Simulation summary

a 6-atom Bi cluster on a free monolayer of MoS2, with one top S in 16 missing, lowest heaped or upright form by r2SCAN+rVV10 -> shortest Bi-Bi distance within the cluster 2.95 Å, shortest distance to a surface Mo atom 2.82 Å, net Bader charge on the cluster 0.92 e, net Hirshfeld spin moment on the cluster 0.0 μB, adhesion energy against the free cluster frozen in this shape (positive if bound) 4.88 eV
cluster of 5 Bi atoms on the bare TaC(100) surface, most stable structure that is 3D or stands on the surface by r2SCAN+rVV10 -> shortest Bi-Bi distance within the cluster 3.15 Å, shortest distance to a surface C atom 2.66 Å, net Bader charge on the cluster -0.18 e, net Hirshfeld spin moment on the cluster 0.0 μB, adhesion energy against the free cluster frozen in this shape (positive if bound) 6.23 eV
a 5-atom Bi cluster on bare Ge(100), with buckled dimers (p(2×2)), lowest heaped or upright form by r2SCAN+rVV10 -> shortest Bi-Bi distance within the cluster 2.97 Å, shortest distance to a surface Ge atom 2.71 Å, net Bader charge on the cluster 0.24 e, net Hirshfeld spin moment on the cluster 0.8 μB, adhesion energy against the free cluster frozen in this shape (positive if bound) 6.28 eV